Calculated properties

compound	symmetry	case	functional	remark	activation barrier for capture of a hole at charge -4, Marcus model [eV]
monoclinic HfO2	P21/c	Pd on Hf's site, net spin 1 μB at charge -3 and 0 μB at charge -4	HSE	it has rearranged away from the named sites; a lower electronic state was found; one vibration describes it poorly; the host also self-traps holes; such barriers missed their lab check, and real ones can be far lower	1.08